DFT results

With r²SCAN + T-matrix and Boltzmann transport, we obtain for Cr_C in 3C-silicon carbide in F-43m (q = +1, spin moment 3 μB, Cr relaxed off-site into an interstitial-vacancy-like configuration, without phonon-carrier scattering) (remark: this method missed its lab check on dopants that give free carriers; the defect's scattering is probably a little low; leaves out scattering by the defect's spin or reorientation; may not be converged in the phonon mesh; rough, as it's largely extrapolated to long waves) a lattice thermal conductivity at 300 K (1e21 defects/cm³) of 71.3 W/(m K).